Simulation summary

When diffusion of the interstitial N along the coincidence interface of Al3Sc(111) with N-terminated wurtzite AlN(000-1) (lattices matched 4:13 by surface cells, in-plane rotation 13.9°, AlN lattice strained to fit by 3.2% and 3.2%) is calculated with DFT (r2SCAN) (remark: this method missed its lab check; an idealized interface), the segregation energy from the same defect in bulk Al3Sc (negative if bound) is -1.56 eV.
When diffusion of the pair of substitutional Ti and a vacancy on Al sites along the Σ5 (210)[001] symmetric tilt grain boundary in L12 Al3Sc is calculated with DFT (r2SCAN) (remark: not checked against measurements; not relaxed in its magnetic state), the segregation energy from the same defect in bulk Al3Sc (negative if bound) is -1.21 eV.
We ran DFT (r2SCAN) on diffusion of the pair of substitutional P and a vacancy on Al sites along the coincidence interface of Al3Sc(111) with Ti-terminated TiN(111) (lattices matched 1:4 by surface cells, in-plane rotation 0°, TiN lattice strained to fit by -3.4% and -3.4%) (remark: this method missed its lab check; an idealized interface) and found that its segregation energy from the same defect in bulk Al3Sc (negative if bound) is -0.60 eV.
When diffusion of the interstitial O along the coincidence interface of Al3Sc(111) with Ti(0001) (matched at 1:4 surface cells, rotated by 0°, Ti strained by -1.6% and -1.6%) is calculated with RPBE (remark: the same calculation in r2SCAN missed its lab check; an idealized interface; the defect probably lies lower away from the interface), the segregation energy from the same defect in bulk Al3Sc (negative if bound) is -1.42 eV.
We ran DFT (r2SCAN) on diffusion of the pair of substitutional Cu and a vacancy on Al sites along the coincidence interface of Al3Sc(111) with O-terminated α-quartz SiO2(0001) (matched at 3:4 surface cells, rotated by 30°, SiO2 strained by 1.7% and 1.7%) (remark: this method missed its lab check; an idealized interface; a lower structure may exist) and found that its segregation energy from the same defect in bulk Al3Sc (negative if bound) is -2.18 eV.
We ran DFT (r2SCAN) on diffusion of the interstitial O along the coincidence interface of Al3Sc(111) with Si-terminated 3C-SiC(111) (lattices matched 4:13 by surface cells, in-plane rotation 13.9°, SiC lattice strained to fit by 4.1% and 4.1%) (remark: this method missed its lab check; an idealized interface) and found that its segregation energy from the same defect in bulk Al3Sc (negative if bound) is -1.56 eV.
When diffusion of the interstitial O along the coincidence interface of Al3Sc(111) with N-terminated WC-type TaN(0001) (lattices matched 1:4 by surface cells, in-plane rotation 0°, TaN lattice strained to fit by -1.6% and -1.6%) is calculated with RPBE (remark: the same calculation in r2SCAN missed its lab check; an idealized interface), the segregation energy from the same defect in bulk Al3Sc (negative if bound) is -0.98 eV.